- TiSi2O6 in non-crystalline form, one Ar atom, most stable location in one simulation box, center-to-nearest-atom distance in undisturbed glass: 3.23 Å, shortest contact: Ar···O 3.25 Å: r2SCAN+rVV10 (remark: not checked against measurements; a learned potential made the glass) incorporation energy relative to the isolated gas species (negative if bound) -0.28 eV, zero-point vibrational energy (ZPVE) correction to the solution energy 0.01 eV
- a-InZnO (In:Zn = 2:1), In atom (bonded to 5 O; 3.77 Å from the defect) at an O vacancy (charge 0; the missing O was bonded to 3 In; nearest metals In at 1.7 Å, In at 2.1 Å, In at 3.4 Å, In at 3.6 Å and In at 3.8 Å): r2SCAN meta-GGA (remark: such values missed their lab check, which had only other elements; a learned potential made the glass; it may ionize in a larger cell) ¹¹⁵In quadrupolar coupling constant C_Q -199 MHz, quadrupole asymmetry parameter η 0.83
- (101) face of alpha-cristobalite SiO2 with 2.4 O-bound trimethylsilyl groups and 2.4 OH groups per square nanometre, surface Si atom (bonded to O and 2 C, and to C of the adsorbate; 1.3 Å below the adsorbate-free surface's top heavy atom) beside reacted NiCp2 (turned into C11H13Ni (with CH3 from the slab, on Si)), adsorbed at a surface density of 0.61 × 10¹⁴ per cm²: r2SCAN+rVV10 (remark: one of several forms of this termination; other products may be lower) d(Si–O) 1.67 Å, Si-C bond length (min) 1.85 Å, maximum bond distance r_max(Si–C) 1.86 Å, Si–C bond length to the adsorbate 1.88 Å
- the reaction SiH2F* → SiH2* + F* on Ni/Si-terminated NiSi(010) (axes b < a < c): harmonic transition-state theory on rev-vdW-DF2 (remark: this method missed its lab check on barriers) log10 of the reverse rate constant in s⁻¹ at 300 °C, per site at unit coverages 5.3
- aqueous conversion of [Co(C7H6N2)(OH)(H2O)3]⁺ (trigonal bipyramidal, quartet, ligand bound by 1 ring N, protonated at ring N) to [Co(C7H5N2)(H2O)5]⁺ (octahedral, quartet, ligand bound by 1 ring N), balanced by liquid water; ligand, in any protonation state: benzimidazole: PBE0-D3(BJ)/SMD//B3LYP-D4 with no outer waters (remark: not checked against measurements) standard free energy change ΔG° at 25 °C 9.2 kJ mol⁻¹
- Si(111)-H (one H per top Si atom) with F substituted for H at 5.2 nm⁻², one impact of a neutral 25 eV Ar atom, perpendicular incidence, path 1.28 Å from F lying 1.6 Å above the top and 1.25 Å from Si lying 0.1 Å below the top, slab temperature 0 K, at the time of largest force on the projectile: r2SCAN meta-GGA (remark: not checked against measurements; one trajectory, not a mean) potential energy change ΔE_pot from the resting slab and far-off projectile 4.59 eV
- surface reaction (CH3)2NNH2(ads) → CH3N(CH2)NH2(ads) + H(ads) on Cp-covered Ir(111) (1.9 Cp nm⁻²), A = 1.61 nm²: RPBE//rev-vdW-DF2 (remark: the layer has a lower arrangement that the search missed; any barrier to entering the layer is left out) ETS − E(gas-phase reactant) 0.93 eV
- the transition state of the gas-phase oxidative addition RhH(CO)3 + HBr → RhH2Br(CO)3, singlet path: ωB97X-D3(BJ) abs(ν_imag) 376 cm^-1, net charge of the first reactant fragment from Hirshfeld population analysis 0.12 e
- antiferrodistortive SrTiO3, point defect Pt_Ti, overall spin moment 0 μB when the defect charge is 0, 1 μB when it is -1: DD-r2SCAN (remark: depends on the cell's size; may include a distortion of the host itself; from an extrapolated curve; such barriers missed their lab check, and real ones can be far lower) classical barrier to electron trapping by the defect in charge state 0, from configuration-coordinate curves 0.22 eV, electron capture barrier from Marcus theory (initial charge state 0) 0.22 eV, Marcus barrier for hole capture in charge state -1 0.75 eV
- 3C-GaP, point defect Bi_P, each chemical potential set to the energy per atom of the pure element: HSE06 hybrid DFT (remark: not checked against measurements) midgap formation energy 1.93 eV, energetically most favorable charge state, Fermi level halfway between VBM and CBM 0.00 e, formation energy E_f of the defect with charge +1 for a Fermi level at the top of the valence band 1.78 eV, formation energy E_f of the defect with charge 0 for a Fermi level at the top of the valence band 1.93 eV
- hydroxylated α-Al2O3(0001) with 5.1 terminal and 5.1 bridging OH per nm², etch step *Al + *OH + HI(g) → *Al-I + H2O(g) (HI turning OH into H2O), in-plane cell area of 1.37 nm²: RPBE//r2SCAN+rVV10 (remark: not checked against measurements; a higher saddle may lie on the way; the saddle covers only a later part of the step; the saddle covers only part of the step; the saddle may be that of another motion) ΔE‡_rev (adsorbed products → TS) 0.15 eV
- layered hexagonal (held flat) Al0.75Sc0.25N with P on 2.08% of the anion sites, stress-free, one quasi-random Al36Sc12PN47 cell: r2SCAN meta-GGA (remark: not checked against measurements) energy difference from the wurtzite phase, E − E_wurtzite 162.5 meV per formula unit
- Ru2Si [Pnma], C_i-V_Ru associate, vacancy on the 4c Ru site whose nearest neighbor is Si at 2.44 Å, in a hole beside the vacant site: LAK + defect scattering theory (remark: not checked against measurements; only metastable, as the same atoms are lower as a pair) orientationally averaged specific residual resistivity (dilute limit) 63.7 μΩ cm per at.%
- gaseous Rh(CH3CH2O)F5: PBE0-D3(BJ)//ωB97X-D3(BJ) (remark: spin-contaminated; a ground state's spin is unsure; a species has a lower, rearranged form) energy of the quartet relative to the doublet -3.9 kJ/mol
- RhF6 adsorbed on the Rh-precovered (15.8 nm⁻²), Al/Rh-terminated (110) surface of RhAl, A = 1.01 nm²: r2SCAN+rVV10//rev-vdW-DF2 (remark: the same calculation in rev-vdW-DF2 missed its lab check on clean surfaces; the surface itself rearranges; may include the slab's own magnetism; the program warned about an electronic state) Ead (negative = bound) -5.11 eV
- cubic diamond (C), point defect Ga_C, charge +1, spin 1, about C3v symmetry, nucleus: C with 3 C at 1.49 to 1.51 Å and 1 Ga at 1.82 Å, with the most spin, mean of 3 alike: DD-PBE0 on HSE06 geometries (remark: probably depends on the cell's size) ¹³C Fermi contact term a 11.3 MHz, b(¹³C) (where A∥ = a + 2b) 13.7 MHz, Voronoi atomic spin population ρ 0.225 electrons